Computed values

As measured, ZnSe (P63mc) has a band gap of 2.83 eV (wurtzite). When hexagonal ZnSe is calculated with LDA, the theoretical min. direct gap is 1.305 eV.

When TiTaSiGe (space group Pmmm, orthorhombic) (-4.5% (001) biaxial strain) is calculated with vdW-DF-cx (remark: doubtful: the average over energy may be far from the value at the Fermi level itself, and can even change the other way), the density of states N(E) averaged over approximately EF ± 0.2 eV is 0.515 states/eV per atom.